Calculated properties

formula; system; method; remark; outward kinetic energy left to the O once it has escaped (estimated after a recoil of 12.09 eV) [eV]; outward kinetic energy left to the O once it has escaped (estimated after a recoil of 13.69 eV) [eV]
O-modified Al(111) (21.8 O nm⁻² added to the bare surface); recoil ejection of O from the surface, kick along the outward normal to the O atom, which has 3 O-Al bonds to the surface and is outermost, 0.83 nm² cell at 0 K; r2SCAN molecular dynamics; not checked against measurements; 0.27; 2.39